With HSE06 hybrid DFT, we obtain for Ba substituting for Cs in Cs2AgCuBr6 [I4/mmm] (12.5% Ba) a total spin moment ms of the cell of 1 μ_B and a highest spin moment of any atom of 0.111 μ_B.